First-principles data

Q: What does r2SCAN give for a Ga atom (bonded to 4 O; 3.31 Å from the defect) at an O vacancy holding one H (charge +1; as H on metal; the missing O was bonded to 2 Ga and 1 Zn; nearest metals Ga at 1.8 Å, Ga at 1.9 Å, Zn at 2.6 Å, Zn at 3.0 Å and Zn at 3.2 Å) in amorphous InGaZnO4 with a low mass density of 5.24 g cm⁻³ (remark: such values missed their lab check; a learned potential made the glass)?
A: The quadrupole interaction constant C_Q of the ⁷¹Ga nucleus is -5.7 MHz and the quadrupolar asymmetry is 0.54.